MACE-MPA-0 (machine-learned potential) predicts that MgFeO2 [P4/mmm, tetragonal] has a shear modulus (Hill average) of 48.51 GPa, a Young's modulus (Hill average) of 129.3 GPa, an elastic constant C11 of 226.1 GPa, an elastic constant C12 of 68.34 GPa, an elastic constant C13 of 104.8 GPa and an elastic constant C33 of 157.9 GPa.

DFT (PBEsol) predicts that ordered InP0.75As0.25 [P-43m, cubic] has a volume of 26.1 Å³/atom.

hybrid DFT (HSE06) gives Cs2ZnPbCl6 [Fm-3m] a calculated smallest direct gap of 4.341 eV.

DFT (PBEsol) gives HfPt2Au [P4/mmm, tetragonal] a calculated band gap of 0.00 eV.

HSE06+D3(BJ) predicts that ZnN2F2 [C2/m, monoclinic] (pressure: 0.5 GPa) has a calculated smallest direct gap of 7.378 eV.

DFT (LDA) predicts that MgRuCuSi [F-43m] has a density of states within about 0.2 eV of the Fermi level of 0.436 states/eV per atom and a mean Fermi velocity of 6.356 10⁵ m/s.

PBEsol+D3(BJ) gives CaTlO6Br [P312, trigonal] (remark: doubtful) a hole mass (harmonic mean over directions) of 4.168 m_e.

DFT (r2SCAN) predicts that Zr2TiGeO8 [Pmmm, orthorhombic] has a mean electronic relative permittivity of 5.243 and a long-wavelength refractive index (mean over directions) of 2.290.

DFT (r2SCAN) gives ZnInAlS4 [I-4] (+3% biaxial strain in the (100) plane) an energy relative to the unstrained cell of 7.623 meV/atom and a mean in-plane stress, positive in tension of 1.728 GPa.

DFT (PBEsol) gives SrGaN [P4/nmm, tetragonal] (remark: without LO-TO splitting) a highest zone-center phonon of 680 cm-1.

rVV10 gives PoCl [C2/m] (+2.25% biaxial strain in the (001) plane) a calculated smallest direct gap of 0.312 eV.

r2SCAN+D3(BJ) predicts that Sn3SSe5 [P3m1, trigonal] (pressure: 2 GPa) has a lowest optical phonon at the zone centre (negative if imaginary) of 25.47 cm⁻¹.